## initially bare anatase TiO2(001), after adsorbing 3.1 HCl per nm², 1.28 nm² cell
r2SCAN+rVV10 results
remark: a rebuilt layer, which a real surface needn't reach; the starting surface has a lower form
mean net atomic charge (Bader) before modification, surface O that gains 1 added H neighbours: -1.10 e
mean net atomic charge (Bader) after modification, surface O with 1 added H neighbors: -1.13 e
average initial length of the O–Ti back bonds left unbroken by the modification, for surface O atoms that bond to 1 added H: 2.195 Å
dbb(O–Ti), mean over intact back bonds, after modification, surface O bonded to 1 added H: 1.748 Å

## HF-covered tetragonal SrTiO3(001), SrO-terminated, at 14.9 HF per nm², starting from the bare surface, simulation cell with a 1.21 nm² cross-section parallel to the surface
r2SCAN+rVV10 results
remark: a rebuilt layer, which a real surface needn't reach
mean net atomic charge (Bader) before modification, surface O that gains 1 added H neighbours: -1.34 e
mean net atomic charge (Bader) after modification, surface O with 1 added H neighbors: -1.36 e
mean length of the intact back bonds to Sr, Ti before the modification (surface O bonded to 1 H of the added atoms): 2.270 Å
mean length of the intact back bonds to Sr, Ti after the modification (surface O bonded to 1 H of the added atoms): 2.448 Å

## GaN(10-10):OH,H (one OH per top Ga, one H per top N) with 1.0 OH nm⁻² → F, simulation cell with a 0.99 nm² cross-section parallel to the surface
r2SCAN+rVV10 results
mean net atomic charge (Bader) before modification, surface Ga that gains 1 added F neighbours: 1.75 e
mean net atomic charge (Bader) after modification, surface Ga with 1 added F neighbors: 1.79 e
average initial length of the Ga–N back bonds left unbroken by the modification, for surface Ga atoms that bond to 1 added F: 1.946 Å
dbb(Ga–N), mean over intact back bonds, after modification, surface Ga bonded to 1 added F: 1.932 Å

## clean CoSi2(111) (Si-Co-Si trilayer at the surface) after uptake of 3.6 I/nm², simulation cell with a 1.10 nm² cross-section parallel to the surface
r2SCAN+rVV10 results
mean net atomic charge (Bader) before modification, surface Co that gains 1 added I neighbours: -1.02 e
mean net atomic charge (Bader) after modification, surface Co with 1 added I neighbors: -0.86 e
average initial length of the Co–Si back bonds left unbroken by the modification, for surface Co atoms that bond to 1 added I: 2.287 Å
dbb(Co–Si), mean over intact back bonds, after modification, surface Co bonded to 1 added I: 2.320 Å

## initially bare NiAl(110), after adsorbing 17.3 N per nm², 0.92 nm² cell
r2SCAN+rVV10 results
remark: a rebuilt layer, which a real surface needn't reach; r2SCAN+rVV10's magnetism here may be an artefact
mean net atomic charge (Bader) before modification, surface Ni that gains 1 added N neighbours: -1.76 e
average initial length of the Ni–Al back bonds left unbroken by the modification, for surface Ni atoms that bond to 1 added N: 2.463 Å

## Si(111):OH (1 ML OH on the top Si atoms) after substitution of 5.2 OH nm⁻² by F, simulation cell with a 1.15 nm² cross-section parallel to the surface
r2SCAN+rVV10 results
mean net atomic charge (Bader) before modification, surface Si that gains 1 added F neighbours: 0.88 e
mean net atomic charge (Bader) after modification, surface Si with 1 added F neighbors: 0.83 e
starting mean length of the surviving Si–Si back bonds at surface Si to which 1 added F will be bonded: 2.351 Å
mean Si–Si back-bond length after modification, intact back bonds of surface Si bonded to 1 added F: 2.345 Å